DFT results

crystal  space group  case  theory  remark  result
Nb$_{3}$Be$_{2}$  P4/mbm  -  LAK  not checked against measurements  product of bulk resistivity and electron mean free path for current along a, with constant mean free path 10.8 ×10⁻¹⁶ Ω m²; resistivity–mean free path product for transport along c, constant-λ approximation 7.52 ×10⁻¹⁶ Ω m²; product of bulk resistivity and electron mean free path, averaged over current directions, with constant mean free path 9.43 ×10⁻¹⁶ Ω m²
bare Ru(0001)  -  reaction [C6H17N2Si]* + TiCl4 → Cl* + [C6H17N2Si]TiCl3* at a full inhibitor layer of bis(dimethylamino)dimethylsilane (bound by SiMe2(NMe2)2 → SiC6H17N2* + ½ H2; 1.9 per nm²), 1.57 nm² cell, gas at 10 Pa  transition-state theory on optB88-vdW//r2SCAN+rVV10  not checked against measurements; from a constrained structure, not a true saddle; the adsorbed precursor is ionized, so this holds only at about one per cell; with estimated vibrations  log10 of the rate constant from the adsorbed state in s⁻¹ at 250 °C 8.1